Calculated properties

* La2Se2S (Ibam): r2SCAN+rVV10 electrons per atom (filled shells, La 5d) 1.7, electrons per atom (filled shells, La 4f) 0.2, band centre from the valence band top (filled shells, La 4f) -1.68 eV, electrons per atom (filled shells, Se 4p) 4.7, band centre from the valence band top (filled shells, Se 4p) -2.11 eV, electrons per atom (filled shells, S 3p) 4.6
* Y4RuZn (C2/c): r²SCAN electrons per atom (filled shells, Y 4d) 2.1, band centre from the Fermi level (filled shells, Y 4d) -1.54 eV, electrons per atom (filled shells, Ru 4d) 7.5, band centre from the Fermi level (filled shells, Ru 4d) -2.28 eV, electrons per atom (filled shells, Zn 3d) 9.9, band centre from the Fermi level (filled shells, Zn 3d) -7.18 eV